Computed values

At the PET-MAD-S 1.6+D3(BJ) (machine-learned potential) level, the (110) facet of chalcopyrite copper indium selenide (6.2 Å thick) shows a surface energy per unit area of 0.55 J m⁻². As measured, Au (Fm-3m) has a mean surface energy of 1.41 J/m² (near melting point). According to PBEsol, the (110) facet of bcc gold (6.9 Å thick) has a surface energy per unit area of 1.06 J m⁻². According to PBE, the (101) facet of Bi1 Br1 O4 Sc2 (space group P4/mmm) (10.8 Å thick) has a surface energy per unit area of 0.51 J m⁻². According to PBE, the (001) facet of intermetallic PdSn4 (space group Ccce) (9.8 Å thick) has a surface energy per unit area of 0.63 J m⁻².